Simulation summary

Calculations on B on Si's site next to Ga on Si's site in diamond cubic Si (Fd-3m) (net spin 1 μB at charge -1 and 0 μB at charge -2) with DD-r²SCAN (remark: the pair isn't bound at some charges) yield an offset ΔQ of the potential energy curve minima for charge states -1 and -2 of 1.28 amu^½ Å and a maximum ionic displacement between the -1 and -2 charge states of 0.11 Å.
With r²SCAN on r²SCAN+rVV10 geometries, we obtain for the adsorbed product of the step O-AlMe(OiPr)* + H2O → O-Al(OH)(OiPr)* + CH4 (earlier: AlMe2(OiPr) monomer binds at O-H and loses Me as CH4) on hydroxylated α-Al2O3(0001) termination with 15.3 μ-OH/nm² (adsorption density 0.73 nm⁻²) (remark: the product may have lower forms) an adsorbate-induced VL shift vs. the surface before adsorption of 0.51 eV.
Calculations on the aqueous cleavage of the Si-N bond of Si(NH2)3-NHSi(OH)3 (a cluster model of silicon nitride) by HF with H3O⁺ (3 further explicit waters, etchant at 1 mol/L, its parts already together, associative path) with PBE0-D3(BJ)/SMD//B3LYP-D4 (remark: this method missed its lab check) yield a free energy of the fifth transition state (hydrogen transfer) with respect to the isolated reactants at 25 °C of -117.6 kJ mol⁻¹, a Gibbs free energy of the fifth intermediate (adduct) relative to the separated reactants at 25 °C of -142.8 kJ mol⁻¹, a Gibbs free energy change ΔG from the free reactants to the 6th intermediate (adduct) at 25 °C of -127.8 kJ mol⁻¹ and a Gibbs free energy of the Si–N-cleavage TS7 relative to the free reactants at 25 °C of -98.8 kJ mol⁻¹.
Calculations on a shorted metal-ferroelectric-metal structure of Pca2_1 ZrO2(111) with Ru(0001) as top and bottom electrodes (8-cation-plane film, Ru (hcp) strained to match, abrupt contacts, single-domain state, P vs. cubic fluorite) with r²SCAN+rVV10 (remark: not checked against measurements) yield an out-of-plane polarization change ΔPz from cubic fluorite to the film-center structure at zero field of 34.5 μC cm⁻², a D-field in the middle of the film of 35.1 μC cm⁻², an εzz at the film center (relative to bulk at the same in-plane lattice) of 0.0 % and a mean bulk cation–anion polar displacement along the out-of-plane direction of 0.17 Å.
With DD-PBE0 on HSE06 geometries, we obtain for aluminum-site hafnium (Hf_Al) in wurtzite AlN (P63mc, no. 186) (q = -1, S = 1, approx. Cs point group) (remark: the ground state is unsure) a combined contribution of all aluminum atoms to the net spin magnetisation of 0.69 electrons, a combined contribution of all hafnium atoms to the net spin magnetisation of 0.71 electrons and a combined contribution of all nitrogen atoms to the net spin magnetisation of 0.61 electrons.
With ωB97M-V//r²SCAN+rVV10, we obtain for the ligand transfer F* + CCl4 → Cl* + CFCl3, which hands Cl to a top Hf atom (originally bonded to 5 F and 3 O) on fluorinated (-111)-oriented slab of monoclinic HfO2 with 18.3 × 10¹⁴ fluorine atoms per cm² (1.31 nm² supercell) (remark: r2SCAN+rVV10 missed its lab check on barriers; a lower path may exist; other bonds change too; the product has a lower form; the starting site has a lower form; the surface is metastable, as it has a lower form) an overall barrier including desorption (largest rise from any state to a later one) of 1.50 eV.
With ωB97M-V/SMD//B3LYP-D4, we obtain for the aqueous cleavage of the Ta-O bond of TaO(OH)2-OTaO(OH)2 (a cluster model of Ta2O5) by OH⁻ (6 further explicit waters, etchant at 1 mol/L, hydrolysis) (remark: this method missed its lab check; the metal has fewer neighbors than in many solids, so may react far more easily than its film; the metal may hold too few waters; ωB97M-V's barriers on metals are below measured ones; forms with a further bridge, which can be much lower, were left out) a gas-phase electronic energy component of the Gibbs free energy of activation at 25 °C of 54.3 kJ mol⁻¹, a continuum solvation contribution to ΔG‡ at 25 °C of 0.6 kJ mol⁻¹, a ZPE contribution to ΔG‡ at 25 °C of 2.9 kJ mol⁻¹, a ΔH_therm contribution to ΔG‡(25 °C) of -2.2 kJ mol⁻¹ and a −TΔS contribution to ΔG‡ at 25 °C of 2.8 kJ mol⁻¹.
Calculations on the etch step (*Ge)3Ge(CH3) + H2O(g) → (*Ge)2Ge(CH3)(OH) + *GeH (H2O breaking the Ge-Ge back bond) on H-terminated Ge(111) (one H per surface Ge atom) (cell area 1.25 nm²) with RPBE//r²SCAN+rVV10 (remark: not checked against measurements) yield an adsorption energy E_ads before reaction (negative = exothermic) of 0.04 eV and a reaction energy from separated reactants to product of 1.48 eV.